Calculated properties

According to r2SCAN, Mg5Ir2 [P63/mmc] has an interband imaginary permittivity ε″ at 0.5 eV of 46, an interband imaginary permittivity ε″ at 0.75 eV of 41, an interband imaginary permittivity ε″ at 1 eV of 34, an interband imaginary permittivity ε″ at 1.25 eV of 37, an interband imaginary permittivity ε″ at 1.5 eV of 27 and an interband imaginary permittivity ε″ at 2 eV of 16.
According to r2SCAN, Ga2ZnNiBa [P4/mmm, no. 123] has an interband imaginary permittivity ε″ at 0.5 eV of 27, an interband imaginary permittivity ε″ at 0.75 eV of 23, an interband imaginary permittivity ε″ at 1 eV of 31, an interband imaginary permittivity ε″ at 1.25 eV of 29, an interband imaginary permittivity ε″ at 1.5 eV of 21 and an interband imaginary permittivity ε″ at 2 eV of 30.
According to r2SCAN, ScGa2 [I41/amd] has an interband imaginary permittivity ε″ at 0.5 eV of 98, an interband imaginary permittivity ε″ at 0.75 eV of 62, an interband imaginary permittivity ε″ at 1 eV of 47, an interband imaginary permittivity ε″ at 1.25 eV of 35, an interband imaginary permittivity ε″ at 1.5 eV of 26 and an interband imaginary permittivity ε″ at 2 eV of 29.
At the r2SCAN level, Al2Zn6Cu [C2/m, no. 12] shows an interband imaginary permittivity ε″ at 0.5 eV of 84, an interband imaginary permittivity ε″ at 0.75 eV of 65, an interband imaginary permittivity ε″ at 1 eV of 63, an interband imaginary permittivity ε″ at 1.25 eV of 58, an interband imaginary permittivity ε″ at 1.5 eV of 49 and an interband imaginary permittivity ε″ at 2 eV of 38.
According to r2SCAN, CrFeRh4Ga2 [P4/mmm] has an interband imaginary permittivity ε″ at 3 eV of 20 and an interband imaginary permittivity ε″ at 5 eV of 7.9.
According to r2SCAN, Mg5Sc2Y [I4/mmm, no. 139] has an interband imaginary permittivity ε″ at 0.5 eV of 61, an interband imaginary permittivity ε″ at 0.75 eV of 49, an interband imaginary permittivity ε″ at 1 eV of 32, an interband imaginary permittivity ε″ at 1.25 eV of 24, an interband imaginary permittivity ε″ at 1.5 eV of 19 and an interband imaginary permittivity ε″ at 2 eV of 18.
According to r2SCAN, Ta2NiRu [I4/mmm] has an interband imaginary permittivity ε″ at 3 eV of 17 and an interband imaginary permittivity ε″ at 5 eV of 11.
At the r2SCAN level, In8PtCa2 [P4/mmm, no. 123] shows an interband imaginary permittivity ε″ at 3 eV of 8.4 and an interband imaginary permittivity ε″ at 5 eV of 5.4.